DFT results

Within r2SCAN+rVV10, rhombohedral RbKSn2O3 (#166) is found to have a V/N of 22 Å3/atom.
Within r2SCANh, orthorhombic ZnGa14GeN16 (#25) is found to have a V/N of 11 Å3/atom.